Calculated properties

wurtzite aluminum nitride, complex formed by substitutional Ti on the Al site and substitutional Y on the Al site, charge -1, spin 1, about Cs symmetry, nucleus: Al with 4 N at 1.89 to 1.92 Å, 2.85 Å from the atom with the most spin by HSE06 hybrid DFT (remark: the isotropic part lacks core polarization) -> smallest-magnitude principal value of the ²⁷Al hyperfine tensor 1.82 MHz, intermediate-magnitude principal component of A(²⁷Al) 2.03 MHz, ²⁷Al principal hyperfine constant A_ii (largest in magnitude) 3.55 MHz